gas-phase electron-impact dissociative ionization e + SnCl(NH2) → Sn(NH2)⁺ + Cl + 2e by r2SCAN-D4//ωB97X-D3(BJ) (remark: not checked against measurements) → thermodynamic threshold energy at 0 K 10.84 eV
gas-phase dissociative electron attachment e⁻ + AcOMe → CH3C(O)OCH2⁻ + H, parent molecule: methyl acetate by PBE0-D3(BJ)//ωB97X-D3(BJ) (remark: not checked against measurements) → thermodynamic threshold energy at 0 K 3.63 eV
the gas-phase dissociative electron attachment e⁻ + RuH2(CO)3 → RuH(CO)3⁻ + H by CCSD(T)//ωB97X-D3(BJ) (remark: not checked against measurements) → thermodynamic threshold energy at 0 K 0.65 eV
the gas-phase dissociative electron attachment e⁻ + Al(SiH3)Cl2 → AlCl2 + SiH3⁻ by PBE0-D3(BJ)//ωB97X-D3(BJ) (remark: not checked against measurements) → thermodynamic threshold energy at 0 K 1.60 eV
the gas-phase dissociative electron attachment e⁻ + In(vinyl)2 → In(vinyl)⁻ + C2H3 by r2SCAN-D4//ωB97X-D3(BJ) (remark: not checked against measurements) → thermodynamic threshold energy at 0 K 0.95 eV
gas-phase ion-pair formation e⁻ + BCl2(OMe) → BCl2⁺ + OCH3⁻ + e⁻ by B2GP-PLYP-D3(BJ)//ωB97X-D3(BJ) (remark: not checked against measurements) → thermodynamic threshold energy at 0 K 11.60 eV
dissociative electron attachment to gas-phase CFBr2I yielding CBr2I⁻ + F by PBE0-D3(BJ)//ωB97X-D3(BJ) (remark: not checked against measurements) → thermodynamic threshold energy at 0 K 1.99 eV
gas-phase dissociative ionization e⁻ + MoO2Cl2(NHMe2) → MoOCl2(NHMe2) + O⁺ + 2 e⁻ by B2GP-PLYP-D3(BJ)//ωB97X-D3(BJ) (remark: not checked against measurements; a ground state's spin is unsure) → thermodynamic threshold energy at 0 K 19.64 eV
the gas-phase dissociative ionization e⁻ + InCl2(OSiMe3) → InCl2⁺ + OSiMe3 + 2 e⁻ by ωB97M-V//ωB97X-D3(BJ) (remark: not checked against measurements) → thermodynamic threshold energy at 0 K 11.79 eV
the gas-phase ion-pair formation e⁻ + NiCl2 → NiCl⁺ + Cl⁻ + e⁻ by PBE0-D3(BJ)//ωB97X-D3(BJ) (remark: not checked against measurements) → thermodynamic threshold energy at 0 K 9.43 eV
the gas-phase dissociative electron attachment e⁻ + SnFI2 → SnI2 + F⁻ by ωB97M-V//ωB97X-D3(BJ) (remark: not checked against measurements) → thermodynamic threshold energy at 0 K -0.15 eV
dipolar dissociation (DD) channel e⁻ + SbO2Br → O⁻ + [SbOBr]⁺ + e⁻ (gas phase) by PBE0-D3(BJ)//ωB97X-D3(BJ) (remark: not checked against measurements) → thermodynamic threshold energy at 0 K 10.41 eV
gas-phase ion-pair formation e⁻ + SiH3(NHMe) → SiH3⁻ + NHMe⁺ (rearranged) + e⁻ by CCSD(T)//ωB97X-D3(BJ) (remark: not checked against measurements) → thermodynamic threshold energy at 0 K 8.66 eV
gas-phase ion-pair formation e⁻ + GeCl3(OMe) → GeCl3⁻ + OCH3⁺ (rearranged) + e⁻ by PBE0-D3(BJ)//ωB97X-D3(BJ) (remark: not checked against measurements) → thermodynamic threshold energy at 0 K 7.02 eV
dissociative electron attachment to gas-phase Si2HCl5 yielding SiHCl2SiCl2⁻ + Cl, parent molecule: pentachlorodisilane by ωB97M-V//ωB97X-D3(BJ) (remark: not checked against measurements) → thermodynamic threshold energy at 0 K 1.56 eV
dissociative electron attachment to gas-phase BH(OH)2 forming OH⁻ and BH(OH) by r2SCAN-D4//ωB97X-D3(BJ) (remark: not checked against measurements) → thermodynamic threshold energy at 0 K 4.52 eV
gas-phase DEA channel InBr3(py) + e⁻ → InBr3⁻ + py, py: pyridine by PBE0-D3(BJ)//ωB97X-D3(BJ) (remark: not checked against measurements) → thermodynamic threshold energy at 0 K -1.14 eV
dipolar dissociation (DD) channel e⁻ + ZrBr4 → Br⁻ + [ZrBr3]⁺ + e⁻ (gas phase) by PBE0-D3(BJ)//ωB97X-D3(BJ) (remark: not checked against measurements) → thermodynamic threshold energy at 0 K 8.56 eV
gas-phase dissociative electron attachment e⁻ + SiH3(SiMe3) → SiH3⁻ + SiMe3 by r2SCAN-D4//ωB97X-D3(BJ) (remark: not checked against measurements) → thermodynamic threshold energy at 0 K 1.83 eV
the gas-phase dissociative electron attachment e⁻ + CuF(OH) → CuF⁻ + OH by r2SCAN-D4//ωB97X-D3(BJ) (remark: not checked against measurements; the double hybrid and the other functionals disagree) → thermodynamic threshold energy at 0 K 1.80 eV
gas-phase dissociative electron attachment e⁻ + W(NtBu)2(NMe2) → W(NtBu)2 + NMe2⁻ by r2SCAN-D4//ωB97X-D3(BJ) (remark: not checked against measurements) → thermodynamic threshold energy at 0 K 3.47 eV
gas-phase dissociative ionization e⁻ + MoOCl(NEt2) → MoOCl⁺ + NEt2 + 2 e⁻ by B2GP-PLYP-D3(BJ)//ωB97X-D3(BJ) (remark: not checked against measurements; a ground state's spin is unsure) → thermodynamic threshold energy at 0 K 11.74 eV
the gas-phase dissociative ionization e⁻ + nBuOH → CH3CH2CH2CHOH + H⁺ + 2 e⁻, parent molecule: 1-butanol by CCSD(T)//ωB97X-D3(BJ) → thermodynamic threshold energy at 0 K 17.63 eV
gas-phase dissociative ionization e⁻ + Mo(iPr)F5 → MoF5⁺ + iPr + 2 e⁻ by PBE0-D3(BJ)//ωB97X-D3(BJ) (remark: not checked against measurements) → thermodynamic threshold energy at 0 K 11.06 eV